DFT results

CaMg [Pm-3m] by MACE-MPA-0 (machine-learned potential) -> Hill shear modulus 15.18 GPa, Hill-averaged Young's modulus 37.73 GPa, C11 34.47 GPa, C12 19.48 GPa, C44 24.25 GPa, ν (Hill average) 0.243
K2SSb2Se3 [P1] by r2SCAN meta-GGA -> direction-averaged hole mass m_h (harmonic mean) 1.042 m_e
H8N2Si2 [P21/c], at a pressure of 2 GPa by HSE06+D3 -> electron effective mass m* 0.59 m_e
CuRu4 [Immm], (001) biaxial strain, ε = -1.2% by r2SCAN meta-GGA -> DOS within ~0.2 eV of E_F 0.973 states/eV per atom, E_strained − E_unstrained 7.148 meV atom⁻¹, average in-plane normal stress (+ tensile, − compressive) -7.263 GPa